Calculated properties

Q: What does DFT (r2SCAN) give for Ba2MoN2 [I-4]?
A: The calculated Eg is 0.00 eV.

Task: estimate the DFT (r2SCAN) result for Cr2Ga7Ge [R-3m] (remark: the magnetic order is undecided).
Answer: maximum local magnetic moment 0.23 Bohr magnetons, saturation magnetic polarisation Js 0.00 T, absolute DOS spin polarization at EF 0.00 % and energy of the lowest non-ferromagnetic order relative to the ferromagnetic state -3.3 meV per magnetic atom

Q: What does DFT (r2SCAN) give for BaInNb2N5 [P63/mmc]?
A: The mean atomic volume is 15.8 Å³/atom.

Task: estimate the DFT (r2SCAN) result for the (111) surface of CeSm2Ru2 [C2/c].
Answer: vacuum work function 2.92 eV